4H-SiC slab with SiO₂-covered polar surfaces, interstitial C (charge +2; 6.8 Å into the 4H-SiC from the interface at the Si face (0001) of 4H-SiC; nearest its centre are C at 0.0 Å, C at 1.3 Å and Si at 1.9 Å) in a stack; PBEsol on HSE06 geometries (remark: atoms' shifts narrowly missed their lab check; one small model of the interface); defect-induced C 1s BE shift in the initial-state approximation (one atom, 1.3 Å from the defect center) 2.54 eV; defect-induced initial-state Si 2p binding-energy shift for one atom 1.9 Å from the defect center (lower-valued of 2 site types at that distance) 1.09 eV; initial-state contribution to the defect-induced Si 2p binding-energy shift ΔEB of an individual atom 1.9 Å from the defect center (algebraically higher of 2 distinct shifts at that distance) 1.29 eV; mean initial-state Si 2p core-level shift (CLS) in binding energy due to the defect for 2 atoms at 2.6 Å from its centre 1.18 eV; mean initial-state C 1s core-level shift (CLS) in binding energy due to the defect for 2 atoms at 2.7 Å from its centre 0.81 eV; mean initial-state C 1s core-level shift (CLS) in binding energy due to the defect for 2 atoms at 2.8 Å from its centre 0.92 eV
polar orthorhombic hafnium(IV) oxide (space group Pca2₁, no. 29), magnesium–magnesium defect pair (Mg_Hf–Mg_Hf), charge -1, spin 1/2, about C1 symmetry, nucleus: Hf with 7 O at 2.06 to 2.28 Å, 4.14 Å from the atom with the most spin; r2SCAN on HSE06 geometries (remark: this charge is never the stable one; the electron may be partly the host's own; the isotropic part lacks core polarization); isotropic hyperfine coupling constant of ¹⁷⁷Hf 1.36 MHz; axial part (A∥ − A_iso)/2 of the ¹⁷⁷Hf hyperfine tensor 0.69 MHz
CoSi (cobalt monosilicide) (space group P2₁3, no. 198), suspended (100)-oriented film, 1.75 nm in thickness,, 32 atomic layers, both surfaces ending in Co/Si, truncated 0.87 Å above the next Co/Si layer, ordered top-side F adsorbate layer, 5.2 × 10¹⁴ atoms/cm²; DFT (r2SCAN) (remark: magnetic here, unlike the bulk, perhaps spuriously); relaxed d_1,2 (top layer = 1, negative for inverted layer order) -0.276 Å; relaxed interlayer spacing d_2,3 (layers numbered from the top) 0.784 Å; relaxed interlayer spacing d_3,4 (layers numbered from the top) 0.256 Å
a-InGaZnO (In:Ga:Zn = 1:4:1), O atom (bonded to 1 In, 1 Ga and 1 Zn; 3.01 Å from the defect) at interstitial H (charge -1; as H on metal; nearest metals Zn at 1.7 Å, In at 1.8 Å, Ga at 2.8 Å, Ga at 2.9 Å and Ga at 3.4 Å); LAK on r2SCAN geometries (remark: such values missed their lab check; a learned potential made the glass; usually not the lowest form at this charge); ¹⁷O NMR quadrupolar coupling parameter C_Q 4.40 MHz